First-principles data

BiSb3Se4Te2, Br dopant on a Se site (BrSe) (site 4 of 4) in a sheet, 1 in 8
functional: DFT-PBEsol
remark: doubtful
net spin moment of the cell: 0.261 μB
largest spin moment on one atom: 0.015 μB

orthorhombic AgInBi(010) (Imm2, no. 44), 6.3 Å film
functional: DFT-PBEsol
density of states within about 0.2 eV of the Fermi level: 0.521 states/eV per atom

monoclinic SnGe2O6 (C2, no. 5), Bi dopant on a Sn site (BiSn), 1 in 4
functional: DFT-PBEsol
calculated widest gap near the Fermi level: 1.395 eV
calculated gap between filled and empty levels: 0.287 eV

tetragonal LaIr2As2(100) (P4/nmm, no. 129), 6.5 Å film
functional: DFT-PBE
work function: 3.9 eV